First-principles data

At the r2SCAN level, a neutral vacancy on the O sublattice (v(O)) in aluminum vanadium oxide (AlVO4) (space group P-1, No. 2) (2i, frac. coords. 0.16 0.6 0.93, μ_O at the O-rich limit) shows an unrelaxed defect formation energy of 5.35 eV and a change in net magnetic moment of 2 μ_B.